Calculated properties

We ran DFT (r2SCAN) on the AuAsTe (100) surface (No. 12) (slab thickness = 11.8 Å) and found that its surface energy is 0.27 J/m2.

When the (010) surface of Ta5Mo3 (C2/m) (4.8 Å film) is calculated with PET-MAD-S 1.6 (machine-learned potential), the surface energy is 3.30 J/m2.

When the ZrV$_4$Ru$_5$ (110) surface (No. 123) (slab thickness = 6.3 Å) is calculated with r2SCAN+D3(BJ), the surface energy is 2.99 J/m2.

We ran DFT (PBEsol) on the ordered LaAs$_{0.5}$Sb$_{0.5}$ (110) surface (No. 123) (slab thickness = 15.7 Å) and found that its surface energy is 0.57 J/m2.

When the Cd$_2$ZnSe$_3$ (11-20) surface (No. 156) (slab thickness = 6.3 Å) is calculated with r2SCAN+rVV10, the surface energy is 0.49 J/m2.

When the Mg$_4$Pt$_2$Ag (10-11) surface (No. 166) (slab thickness = 11.5 Å) is calculated with PET-MAD-S 1.6 (machine-learned potential), the surface energy is 1.28 J/m2.

We ran r2SCAN+D3(BJ)-ATM on the ordered Rb$_{0.2}$Na$_{0.8}$I (010) surface (No. 12) (slab thickness = 9.3 Å) (remark: doubtful: it includes the strain energy of another functional's geometry) and found that its surface energy is 0.26 J/m2.

We ran r2SCAN+SOC on the IrTe$_5$ (010) surface (No. 12) (slab thickness = 8.1 Å) (remark: doubtful: it includes the strain energy of another functional's geometry) and found that its surface energy is 0.55 J/m2.

When the Ni$_2$AuIn$_4$ (10-11) surface (No. 166) (slab thickness = 10.7 Å) is calculated with hybrid DFT (HSE06) (remark: doubtful: it includes the strain energy of another functional's geometry), the surface energy is 0.81 J/m2.

When the Hf$_3$Zr$_3$AuSb$_2$ (10-10) surface (No. 189) (slab thickness = 20.0 Å) is calculated with DFT (PBEsol), the surface energy is 1.87 J/m2.

When the (010) surface of Cs2NiPo2 (Immm) (8.4 Å film) is calculated with DFT (PBEsol), the surface energy is 0.28 J/m2.

We ran hybrid DFT (HSE06) on the (001) surface of Hf2CuSi4 (Cmcm) (5.5 Å film) (remark: doubtful: it includes the strain energy of another functional's geometry) and found that its surface energy is 2.02 J/m2.